First-principles data

Cd3Se2Te [Imm2] by GGA-PBEsol → volume per atom 30.0 Å³ per atom
trigonal BaGd2O3 [P-3m1, trigonal] by LDA+U (remark: not the ground state) → net spin moment 2.36 μ_B/atom
orthorhombic TiGe [Pnma, orthorhombic] by SevenNet-0 (machine-learned potential) → volume per atom 16.1 Å³ per atom
monoclinic Cs2ThI4Br2 [C2/m, monoclinic] by GGA-PBEsol → ⟨ε∞⟩ 3.692, zero-frequency electronic refractive index (directional average) 1.921